{"compound": "AuPbAs", "space_group": "P3m1, no. 156", "system": "in the AuSnAs lattice", "method": "TM", "density of states N(E) averaged over approximately EF ± 0.2 eV [states/eV per atom]": 0.449, "mean Fermi velocity ⟨vF⟩ [10⁵ m/s]": 9.954}
{"compound": "niobium phosphide", "space_group": "Pnma, no. 62", "method": "PBEsol", "density of states N(E) averaged over approximately EF ± 0.2 eV [states/eV per atom]": 0.384}
{"compound": "SrMgZnGa2", "space_group": "I-4m2", "method": "r2SCAN", "density of states N(E) averaged over approximately EF ± 0.2 eV [states/eV per atom]": 0.395}
{"compound": "LiZrSe2", "space_group": "P-3m1", "system": "-0.75% uniaxial strain along [0001]", "method": "HSE06", "density of states N(E) averaged over approximately EF ± 0.2 eV [states/eV per atom]": 0.350, "mean Fermi velocity ⟨vF⟩ [10⁵ m/s]": 5.982, "strain energy per atom [meV/atom]": 0.309, "uniaxial stress σ (positive in tension) [GPa]": -0.689}
{"compound": "Ti3Mo2Pt", "space_group": "P4/mmm, no. 123", "system": "2 GPa", "method": "TM", "density of states N(E) averaged over approximately EF ± 0.2 eV [states/eV per atom]": 0.990}
{"compound": "YCuIn", "space_group": "P63/mmc", "system": "on the lattice of ScCuIn", "method": "PBEsol", "density of states N(E) averaged over approximately EF ± 0.2 eV [states/eV per atom]": 0.606, "ħω_p (directional average) [eV]": 5.472, "intraband plasma frequency ωp (E ∥ ab) [eV]": 4.421, "unscreened plasma frequency along c [eV]": 7.123, "product of resistivity and electron mean free path, averaged over directions [10⁻¹⁶ Ω m²]": 10.07, "basal-plane ρλ [10⁻¹⁶ Ω m²]": 15.20}
{"compound": "Hf2ZrVN4", "space_group": "P3m1, no. 156", "system": "in the Hf2ZrTaN4 lattice", "method": "HSE12", "density of states N(E) averaged over approximately EF ± 0.2 eV [states/eV per atom]": 0.297}
{"compound": "CaGe", "space_group": "Cmcm, no. 63", "system": "biaxially strained by +3% in the (001) plane", "method": "PBEsol", "density of states N(E) averaged over approximately EF ± 0.2 eV [states/eV per atom]": 0.471, "strain energy per atom [meV/atom]": 13.70, "average in-plane normal stress (+ tensile, − compressive) [GPa]": 2.882}
{"compound": "Ta4C2PS", "space_group": "P-6m2, no. 187", "system": "in the V4C2PS lattice", "method": "PBEsol", "density of states N(E) averaged over approximately EF ± 0.2 eV [states/eV per atom]": 0.336}
{"compound": "LaAuSeTe", "space_group": "R-3m, no. 166", "system": "in the LaAgSeTe lattice", "method": "PBEsol", "density of states N(E) averaged over approximately EF ± 0.2 eV [states/eV per atom]": 0.053}
{"compound": "Ge2W", "space_group": "I4/mmm, no. 139", "method": "r²SCAN+rVV10", "density of states N(E) averaged over approximately EF ± 0.2 eV [states/eV per atom]": 0.204, "mean Fermi velocity ⟨vF⟩ [10⁵ m/s]": 4.722}
{"compound": "Y3InO", "space_group": "Pm-3m, no. 221", "system": "in the Y3AlO lattice", "method": "HISS", "density of states N(E) averaged over approximately EF ± 0.2 eV [states/eV per atom]": 0.505}
{"compound": "V2Ru", "space_group": "P-3m1, no. 164", "system": "in the Ta2Ru lattice", "method": "WC", "density of states N(E) averaged over approximately EF ± 0.2 eV [states/eV per atom]": 0.825}
{"compound": "AgZn2Ga", "space_group": "R3m", "method": "N12", "density of states N(E) averaged over approximately EF ± 0.2 eV [states/eV per atom]": 0.281, "mean Fermi velocity ⟨vF⟩ [10⁵ m/s]": 10.10}
{"compound": "CrPd4", "space_group": "I4/m, no. 87", "method": "LDA", "remark": "not the ground state", "density of states N(E) averaged over approximately EF ± 0.2 eV [states/eV per atom]": 1.403, "spin polarization near EF [%]": 56.18, "largest atomic spin magnetic moment [μB]": 2.757}
{"compound": "LiMn3S4F2", "space_group": "P-3m1, no. 164", "system": "under uniaxial strain of +2% in the [11-20] direction", "method": "HSE06", "density of states N(E) averaged over approximately EF ± 0.2 eV [states/eV per atom]": 0.130, "spin polarization near EF [%]": 100, "largest atomic spin magnetic moment [μB]": 4.265}
{"compound": "BaNi2Si2N", "space_group": "I4/mmm, no. 139", "method": "r²SCAN+SOC", "density of states N(E) averaged over approximately EF ± 0.2 eV [states/eV per atom]": 0.422}
{"compound": "MgZrCu", "space_group": "P4/nmm, no. 129", "method": "HSE06", "density of states N(E) averaged over approximately EF ± 0.2 eV [states/eV per atom]": 0.305}
{"compound": "Cu3AuZn4", "space_group": "P4/mmm, no. 123", "method": "r²SCAN+SOC", "density of states N(E) averaged over approximately EF ± 0.2 eV [states/eV per atom]": 0.242}
{"compound": "LaCu2Al3", "space_group": "P6/mmm", "method": "rMGGAC", "density of states N(E) averaged over approximately EF ± 0.2 eV [states/eV per atom]": 0.256}
{"compound": "MgNb2Si2", "space_group": "P4/mbm, no. 127", "system": "in the MgMo2Si2 lattice", "method": "BLYP", "density of states N(E) averaged over approximately EF ± 0.2 eV [states/eV per atom]": 0.700}
{"compound": "RuIr3", "space_group": "Pm-3m", "method": "LDA", "density of states N(E) averaged over approximately EF ± 0.2 eV [states/eV per atom]": 0.924, "mean Fermi velocity ⟨vF⟩ [10⁵ m/s]": 6.447}
{"compound": "Au2ZrAl", "space_group": "P4/mmm, no. 123", "method": "HISS", "remark": "doubtful", "density of states N(E) averaged over approximately EF ± 0.2 eV [states/eV per atom]": 0.526, "mean Fermi velocity ⟨vF⟩ [10⁵ m/s]": 6.558}
{"compound": "Y2GeSi2", "space_group": "Immm", "method": "optB88-vdW", "density of states N(E) averaged over approximately EF ± 0.2 eV [states/eV per atom]": 0.314}
{"compound": "In2Al3As3Bi2", "space_group": "Imm2", "method": "r²SCAN+SOC", "density of states N(E) averaged over approximately EF ± 0.2 eV [states/eV per atom]": 0.011}
{"compound": "Mg3Cu3In", "space_group": "R-3m", "system": "on the lattice of Mg3Rh3In", "method": "r²SCAN+SOC", "remark": "doubtful", "density of states N(E) averaged over approximately EF ± 0.2 eV [states/eV per atom]": 0.303}
{"compound": "TaCoIrAl", "space_group": "Pmmm, no. 47", "method": "PBEsol+SOC", "density of states N(E) averaged over approximately EF ± 0.2 eV [states/eV per atom]": 0.753, "largest atomic spin magnetic moment [μB]": 0.507, "maximum absolute local orbital moment [μB]": 0.012}
{"compound": "CuTeF6", "space_group": "Fm-3m", "method": "r2SCAN", "density of states N(E) averaged over approximately EF ± 0.2 eV [states/eV per atom]": 0.194}
{"compound": "Pt2RhAl", "space_group": "P4/mmm, no. 123", "method": "PBEsol", "density of states N(E) averaged over approximately EF ± 0.2 eV [states/eV per atom]": 0.650, "mean Fermi velocity ⟨vF⟩ [10⁵ m/s]": 4.986, "Hill-averaged shear modulus GH [GPa]": 115.3, "isotropic Young's modulus in the Voigt–Reuss–Hill (VRH) scheme [GPa]": 300.1, "single-crystal elastic constant C11 [GPa]": 354.9, "single-crystal elastic constant C12 [GPa]": 217.1}
{"compound": "β-ZrSi", "space_group": "Cmcm", "method": "rev-vdW-DF2", "density of states N(E) averaged over approximately EF ± 0.2 eV [states/eV per atom]": 0.283}
{"compound": "BaLaPt2Bi2", "space_group": "P-3m1, no. 164", "method": "revTPSS", "density of states N(E) averaged over approximately EF ± 0.2 eV [states/eV per atom]": 0.436}
{"compound": "NbIrCuAl", "space_group": "F-43m, no. 216", "system": "in the NbCoCuAl lattice", "method": "r2SCAN", "density of states N(E) averaged over approximately EF ± 0.2 eV [states/eV per atom]": 0.203, "mean Fermi velocity ⟨vF⟩ [10⁵ m/s]": 1.872}